{"formula": "Ba₂Sb", "sg": "No. 225", "xc": "AM05", "mean density of states in a window of roughly ±0.2 eV centred on E_F [states/eV per atom]": 0.866, "mean magnitude of the group velocity on the Fermi surface [10⁵ m/s]": 3.290}
{"formula": "TiIrBi", "sg": "No. 216", "xc": "DFT (PBEsol)", "remark": "without LO-TO splitting", "highest Γ-point phonon frequency [cm^-1]": 202}
{"formula": "ZnGePAs", "sg": "No. 24", "xc": "hybrid DFT (HSE06)", "calculated energy band gap [eV]": 1.68}
{"formula": "CdZn4SSe4", "sg": "I-4m2", "xc": "DFT (PBEsol)", "B_0 [GPa]": 64}
{"formula": "ordered Cs₀.₅K₀.₅SbS₀.₅TeSe₀.₅", "sg": "No. 1", "xc": "PET-MAD-S 1.6 (machine-learned potential)", "atomic volume [A^3/atom]": 40.1}
{"formula": "Ag₅Al", "sg": "No. 123", "case": "pressurized to 1.5 GPa", "xc": "WC", "mean density of states in a window of roughly ±0.2 eV centred on E_F [states/eV per atom]": 0.290}
{"formula": "MgZn2F6", "sg": "P-31m", "case": "at 8 GPa", "xc": "DFT (PBEsol)", "softest optical mode frequency at q = 0 (negative if unstable) [cm^-1]": 60.58, "direction-averaged optical dielectric constant": 2.429, "mean long-wavelength refractive index": 1.559}
{"formula": "Ti₆HfSiC₄", "sg": "No. 187", "xc": "DFT (r2SCAN)", "formation energy [eV/atom]": -0.86}
{"formula": "CrB-type nickel monoboride", "case": "shear strain of +4.5% between the [010] and [100] directions", "xc": "DFT (PBEsol)", "remark": "without LO-TO splitting", "highest Γ-point phonon frequency [cm^-1]": 788}
{"formula": "TaNb₃CN", "sg": "No. 8", "xc": "HSEsol+SOC", "mean density of states in a window of roughly ±0.2 eV centred on E_F [states/eV per atom]": 0.457}
{"formula": "Sr₂Au₂BiSb", "sg": "No. 115", "xc": "hybrid DFT (HSE06)", "calculated energy band gap [eV]": 0.00}
{"formula": "ordered Sr₀.₅Ca₁.₅P", "sg": "No. 166", "xc": "HSE06+D3(BJ)", "formation energy [eV/atom]": -0.93}
{"formula": "ordered Hf₁.₅Zr₀.₅CN", "sg": "No. 123", "xc": "DFT (r2SCAN)", "mean density of states in a window of roughly ±0.2 eV centred on E_F [states/eV per atom]": 0.208}
{"formula": "ordered MgTe₀.₂₅Se₀.₇₅", "sg": "No. 215", "xc": "DFT-LDA", "longitudinal wave velocity of the polycrystalline aggregate [km/s]": 4.341, "transverse sound velocity v_t of the polycrystalline aggregate [km/s]": 2.024, "Debye temperature derived from elastic moduli [K]": 226.5}
{"formula": "Ni₂Ir", "sg": "No. 187", "xc": "DFT (PBEsol)", "transverse sound velocity v_t of the polycrystalline aggregate [km/s]": 2.638, "Debye temperature derived from elastic moduli [K]": 385.6}
{"formula": "ordered Hg₀.₇₅Zn₀.₂₅S₀.₇₅Te₀.₂₅", "sg": "No. 160", "xc": "DFT (r2SCAN)", "calculated lowest direct bandgap [eV]": 0.210}